Calculated properties

low-density a-InGaZnO4 model with ρ = 4.75 g·cm⁻³, In atom (bonded to 5 O; 3.98 Å from the defect) at an O vacancy holding two H (charge +2; as one H on metal and a hydroxyl; the missing O was bonded to 1 In, 1 Ga and 1 Zn; nearest metals Ga at 1.8 Å, In at 2.1 Å, Zn at 2.6 Å, Ga at 3.1 Å and Zn at 3.8 Å) / r2SCAN meta-GGA (remark: not checked against measurements; a learned potential made the glass; without the cell's charged background, about 0.2 eV higher per unit of positive charge; with the core hole its sign may differ) / In 1s binding energy shift without final-state effects, relative to the In average in the defect-free film 0.20 eV / In 1s binding energy shift without final-state effects, relative to the same atom in the absence of the defect 0.01 eV